Rh4Co5 (space group I4/mmm); PBEsol; C13: 192.4 GPa; C33: 351.9 GPa; C44: 173.3 GPa; largest on-site spin moment: 1.620 μ_B; Poisson's ratio νH in the Hill approximation: 0.284; longitudinal wave velocity of the polycrystalline aggregate: 6.090 km/s
TaPd2 (space group I4/mmm, No. 139); optB88-vdW; C13: 149.6 GPa; C33: 353.2 GPa; C44: 78.85 GPa; Poisson's ratio νH in the Hill approximation: 0.396
Fr2MgF4 (space group I4/mmm, No. 139); PBEsol; C13: 17.55 GPa; C33: 36.05 GPa; C44: 10.40 GPa; Poisson's ratio νH in the Hill approximation: 0.281; longitudinal wave velocity of the polycrystalline aggregate: 2.775 km/s; transverse wave speed cT in a polycrystalline solid: 1.533 km/s
LaAgMo2O8 (space group I-4, No. 82); PBEsol; C13: 56.93 GPa; C33: 111.4 GPa; C44: 18.14 GPa; Poisson's ratio νH in the Hill approximation: 0.363